{"formula": "NiTi(PO4)2", "sg": "R3", "xc": "r²SCAN+U", "electron mass (in the ab plane) [m_e]": 41, "electron mass (along c) [m_e]": 14}
{"formula": "C20H20N6NiO10", "sg": "P-1, no. 2", "xc": "r²SCAN+rVV10", "electron mass (at 10° from the normal to the bc plane) [m_e]": 4.5, "electron mass (at 10° from b) [m_e]": 10}
{"formula": "C10H10O2", "sg": "P-1", "xc": "r²SCAN+rVV10", "electron mass (at 18° from the normal to the ab plane) [m_e]": 2.8, "electron mass (at 3° from the normal to the ac plane) [m_e]": 7.3, "electron mass (at 12° from a) [m_e]": 14}
{"formula": "orthorhombic barium metatitanate", "lab value": "BaTiO3 (phase not stated): electron mass 10 m_e (smallest effective mass, slightly oxygen-deficient)", "xc": "DFT (r2SCAN)", "electron mass (along a) [m_e]": 0.66, "electron mass (along c) [m_e]": 1.2, "electron mass (along b) [m_e]": 1.7}
{"formula": "RuMo2Se4", "sg": "P-1, no. 2", "xc": "DFT (r2SCAN)", "electron mass (at 4° from [01−1]) [m_e]": 0.53, "electron mass (at 9° from [011]) [m_e]": 1.1, "electron mass (at 6° from the normal to the bc plane) [m_e]": 15}
{"formula": "C24H24N4O4Si", "sg": "P-1", "xc": "r²SCAN+rVV10", "electron mass (at 5° from the normal to the ab plane) [m_e]": 3.6, "electron mass (at 17° from b) [m_e]": 35, "electron mass (at 17° from the normal to the bc plane) [m_e]": 41}
{"formula": "MnSnF4", "sg": "C2/c", "xc": "r²SCAN+U", "electron mass (at 4° from the normal to the bc plane) [m_e]": 0.47, "electron mass (at 4° from c) [m_e]": 0.56, "electron mass (along b) [m_e]": 0.58}
{"formula": "KErSnI6", "sg": "P312", "xc": "r²SCAN+rVV10", "electron mass (in the ab plane) [m_e]": 2.4, "electron mass (along c) [m_e]": 3.0}
{"formula": "BaSm2O4", "sg": "Pnma, no. 62", "xc": "DFT (r2SCAN)", "electron mass (along b) [m_e]": 0.45, "electron mass (along c) [m_e]": 0.83, "electron mass (along a) [m_e]": 1.1}
{"formula": "C12H11CuIN3S2", "sg": "P-1, no. 2", "xc": "r²SCAN+rVV10", "electron mass (at 16° from a) [m_e]": 5.6, "electron mass (at 24° from [111]) [m_e]": 10, "electron mass (at 15° from [01−1]) [m_e]": 23}
{"formula": "Mg14ZnNiO16", "sg": "Pmmm, no. 47", "xc": "r²SCAN+U", "electron mass (along c) [m_e]": 10, "electron mass (along a) [m_e]": 12}
{"formula": "BaPb2Se3", "sg": "Immm, no. 71", "xc": "r²SCAN+rVV10", "electron mass (along b) [m_e]": 0.10, "electron mass (along a) [m_e]": 0.69, "electron mass (along c) [m_e]": 1.1}
{"formula": "SnS", "sg": "P4/nmm", "lab value": "SnS (Pnma): electron mass 0.45 m_e (density-of-states, approximate)", "xc": "r²SCAN+rVV10", "electron mass (in the ab plane) [m_e]": 1.0, "electron mass (along c) [m_e]": 0.32}
{"formula": "3R-CuRhO2", "xc": "DFT (r2SCAN)", "electron mass (in the ab plane) [m_e]": 0.62, "electron mass (along c) [m_e]": 0.55}
{"formula": "Tl2SeO4", "sg": "P212121", "xc": "DFT (r2SCAN)", "electron mass (along b) [m_e]": 0.77, "electron mass (along c) [m_e]": 0.96, "electron mass (along a) [m_e]": 1.0}
{"formula": "Rb2LiCrO4", "sg": "Fddd, no. 70", "xc": "r²SCAN+U", "electron mass (along b) [m_e]": 9.9, "electron mass (along a) [m_e]": 15, "electron mass (along c) [m_e]": 48}
{"formula": "TlPrP2Se6", "sg": "P2_1/c, no. 14", "xc": "r²SCAN+rVV10", "electron mass (at 5° from a) [m_e]": 0.89, "electron mass (along b) [m_e]": 1.3, "electron mass (at 5° from the normal to the ab plane) [m_e]": 4.2}
{"formula": "copper(II) orthophosphate", "sg": "P2_1/c, no. 14", "xc": "DFT (r2SCAN)", "electron mass (along b) [m_e]": 8.5, "electron mass (at 4° from [10−1]) [m_e]": 9.6, "electron mass (along [101]) [m_e]": 37}
{"formula": "RbOsH2Cl8", "sg": "P-1", "xc": "r²SCAN+rVV10", "electron mass (at 22° from [10−1]) [m_e]": 47, "electron mass (at 7° from [01−1]) [m_e]": 48}
{"formula": "SrLaCuS3", "sg": "Pnma, no. 62", "xc": "DFT (r2SCAN)", "electron mass (along b) [m_e]": 0.55, "electron mass (along a) [m_e]": 1.3, "electron mass (along c) [m_e]": 2.2}
{"formula": "C13H14O3", "sg": "P-1", "xc": "r²SCAN+rVV10", "electron mass (at 8° from [1−10]) [m_e]": 2.0, "electron mass (at 12° from the normal to the ab plane) [m_e]": 5.3, "electron mass (at 12° from [110]) [m_e]": 13}
{"formula": "CrAsO4", "sg": "Cmmm", "xc": "r²SCAN+U", "electron mass (along b) [m_e]": 0.63, "electron mass (along c) [m_e]": 0.68, "electron mass (along a) [m_e]": 0.75}
{"formula": "Ba3HfTa4O15", "sg": "Pc, no. 7", "xc": "DFT (r2SCAN)", "electron mass (along a) [m_e]": 0.44, "electron mass (along b) [m_e]": 5.4, "electron mass (along c) [m_e]": 6.6}
{"formula": "BaGeTe3", "sg": "C2/m", "xc": "r²SCAN+rVV10", "electron mass (at 19° from the normal to the bc plane) [m_e]": 0.40, "electron mass (at 19° from c) [m_e]": 0.71, "electron mass (along b) [m_e]": 0.75}
{"formula": "MnCmO3", "sg": "Pnma, no. 62", "xc": "r²SCAN+U", "electron mass (along b) [m_e]": 0.53, "electron mass (along a) [m_e]": 3.6, "electron mass (along c) [m_e]": 4.4}
{"formula": "Cs2RbGaBr4", "sg": "Imma, no. 74", "xc": "r²SCAN+rVV10", "electron mass (along b) [m_e]": 0.38, "electron mass (along a) [m_e]": 0.67, "electron mass (along c) [m_e]": 16}
{"formula": "KAtBr4", "sg": "I4/mcm, no. 140", "xc": "r²SCAN+rVV10", "electron mass (in the ab plane) [m_e]": 1.1, "electron mass (along c) [m_e]": 0.35}
{"formula": "CsCdAlF6", "sg": "Imma", "xc": "DFT (r2SCAN)", "electron mass (along b) [m_e]": 0.56, "electron mass (along a) [m_e]": 0.64, "electron mass (along c) [m_e]": 0.65}
{"formula": "TiIBr", "sg": "Pmn2_1, no. 31", "xc": "r²SCAN+U+rVV10", "electron mass (along b) [m_e]": 3.3, "electron mass (along a) [m_e]": 4.8}
{"formula": "C17H19ClO", "sg": "P-1, no. 2", "xc": "r²SCAN+rVV10", "electron mass (at 4° from [110]) [m_e]": 3.1, "electron mass (at 19° from [1−10]) [m_e]": 6.7}
{"formula": "C12H14N4", "sg": "P-1", "xc": "r²SCAN+rVV10", "electron mass (at 29° from [111]) [m_e]": 0.98, "electron mass (at 24° from [1−10]) [m_e]": 2.7, "electron mass (at 16° from [10−1]) [m_e]": 4.9}
{"formula": "rubidium neodymium tetraphosphate", "sg": "C2/c, no. 15", "xc": "DFT (r2SCAN)", "electron mass (along b) [m_e]": 0.50, "electron mass (at 17° from [10−1]) [m_e]": 0.53, "electron mass (along [101]) [m_e]": 0.57}